Calculated properties

GGA-PBEsol predicts that Ba2CrSbO6 [Fm-3m] has a lowest optical phonon frequency at Γ (imaginary shown as negative) of 65.17 cm-1.